First-principles data

Formula & Symmetry & Functional & Remark & Electron effective mass [m_0] \\
\hline
Br$_5$ClHfRb$_2$ & I4mm & r2SCAN & doubtful & 1.42 \\
GaPSe$_4$ & P$\bar{4}$2c & rVV10 & - & 0.68 \\
Cs$_3$La$_3$S$_3$SeTe$_2$ & Cm & PBEsol & doubtful & 0.57 \\
AuIn$_2$LuO$_6$ & P$\bar{1}$ & SCAN+rVV10 & - & 0.96 \\
InVPF6 & P3 & r2SCAN & doubtful & 1.75 \\
CsPbSb & R3m & TASK & - & 0.22 \\
RbAsS2 & Cc & r2SCAN & - & 1.51 \\
AsCsZn & P6$_3$/mmc & r2SCAN & doubtful & 0.09 \\